Simulation summary

Formula	Symmetry	System	measured	Functional	Result
MoPAs	Cmc21	-	-	DFT (PBE)	density of states within about 0.2 eV of the Fermi energy 0.178 states/eV per atom
YAl2	Fd-3m	-	melting point 1758 K	r2SCAN meta-GGA	density of states within about 0.2 eV of the Fermi energy 0.529 states/eV per atom; melting point 1844 K
Hf2TiNbN4	R3m	-2% biaxial strain in the (0001) plane	-	DFT (PBEsol)	density of states within about 0.2 eV of the Fermi energy 0.336 states/eV per atom; average in-plane normal stress (+ tensile, − compressive) -10.38 GPa
SbGaSeTe2	R3m	-	-	PBE+D3(BJ)	density of states within about 0.2 eV of the Fermi energy 0.179 states/eV per atom
Fe2MnAlO6	P4/mmm	at 8 GPa	-	DFT (PBEsol)	density of states within about 0.2 eV of the Fermi energy 0.786 states/eV per atom; spin polarisation near the Fermi level -40.87 %; largest on-site spin moment 3.646 Bohr magnetons
ordered Sn0.375Ge0.625	Pm	-	-	DFT (PBE)	density of states within about 0.2 eV of the Fermi energy 0.117 states/eV per atom
MgLa2WO6	R-3	+3.6% biaxial strain in the (11-20) plane	-	DFT (PBE)	density of states within about 0.2 eV of the Fermi energy 0.668 states/eV per atom; energy difference ΔE with respect to the unstrained lattice 21.34 meV per atom; average in-plane normal stress (+ tensile, − compressive) 6.577 GPa
VSSe	P-6m2	+2% biaxial strain in the (0001) plane	-	LDA (VWN)	density of states within about 0.2 eV of the Fermi energy 0.868 states/eV per atom; spin polarisation near the Fermi level -16.63 %; largest on-site spin moment 0.439 Bohr magnetons
Sr2CdAlBi4	I-4m2	-4.5% biaxial strain in the (001) plane, other dimensions held	-	DFT (PBE)	density of states within about 0.2 eV of the Fermi energy 0.286 states/eV per atom; energy difference ΔE with respect to the unstrained lattice 45.63 meV per atom; average in-plane normal stress (+ tensile, − compressive) -5.524 GPa
WHfO4	Cmmm	on the lattice of WTiO4	-	DFT (PBE)	density of states within about 0.2 eV of the Fermi energy 0.575 states/eV per atom
LiWRu2	Fm-3m	-	-	r2SCAN meta-GGA	density of states within about 0.2 eV of the Fermi energy 0.677 states/eV per atom; mean Fermi velocity ⟨v_F⟩ 4.225 10⁵ m/s; Voigt–Reuss–Hill shear modulus 92.10 GPa; VRH-averaged elastic modulus E 244.4 GPa; stiffness matrix element C11 362.7 GPa; stiffness matrix element C12 171.4 GPa
Li2Au	R3m	-	-	DFT (PBE)	density of states within about 0.2 eV of the Fermi energy 0.348 states/eV per atom; mean Fermi velocity ⟨v_F⟩ 8.367 10⁵ m/s